Calculated properties

orthorhombic RbKCu2O2 (space group No. 38) by LDA (remark: doubtful: it includes the strain energy of another functional's geometry) => energy relative to the composition-weighted average of KCuO and RbCuO in their Cmcm forms 6.241 meV atom⁻¹